Simulation summary

compound	symmetry	case	theory	result
Zn2HgMgSe4	P-4m2	-1.5% biaxial strain in the (001) plane	PBEsol+D3(BJ)	elastic strain energy 1.965 meV per atom; half-trace of the in-plane stress tensor (compression negative) -0.877 GPa
Ca2In3GaTe8	Pm	+2.4% biaxial strain in the (010) plane	optPBE-vdW	elastic strain energy 6.871 meV per atom; half-trace of the in-plane stress tensor (compression negative) 1.283 GPa
GaB2P3	P3m1	+1.6% biaxial strain in the (0001) plane, other dimensions held	LDA	elastic strain energy 6.458 meV per atom; half-trace of the in-plane stress tensor (compression negative) 4.606 GPa
Rb2K2CsF5	C2/m	-3% uniaxial strain along [001], other dimensions held	PBEsol	elastic strain energy 2.640 meV per atom; applied uniaxial stress (σ > 0 for tension) -1.318 GPa